Compound	Case	Theory	Remark	¹¹⁵In quadrupole coupling C_Q (eQV_zz/h) [MHz]
amorphous InGaZnO4 of low density (5.24 g/cm³)	In atom (bonded to 4 O at 2.01 to 2.11 Å), defect-free, quenched sample 4	HSE06 on r2SCAN geometries	such values missed their lab check, which had only other elements; a learned potential made the glass; the sign means little, as η is near 1	307
amorphous-phase In2O3	In atom (bonded to 5 O at 2.08 to 2.22 Å), pristine structure from quench run 1	LAK on r2SCAN geometries	such values missed their lab check, which had only other elements; a learned potential made the glass	238